Calculated properties

Al2Ga3P2As3 in Cm, #8 by GFN1-xTB (tight binding) -> energy of mixing from Al5P2As3 and Ga5P2As3 in the Imm2 structure -34.05 meV/atom